First-principles data

PBE+D3(BJ) predicts that B3 Ga1 N2 P2 [Pmm2] has a formation energy from the elements of 0.0 eV atom⁻¹.